Computed values

With r2SCAN, we obtain for a Fe5Al4Si(113) slab (#12) a γ_surf of 1.63 J/m2.
With r2SCAN+rVV10, we obtain for the (111) surface of Sc5Cu4Ag (P4/mmm) a γ_surf of 1.63 J/m2.
Calculations on a KZnPO4(100) slab (#4) with r2SCAN yield a γ_surf of 0.45 J/m2.
Calculations on the (01-18) surface of Hf2ZrFe9 (R-3m) with r2SCAN yield a γ_surf of 2.41 J/m2.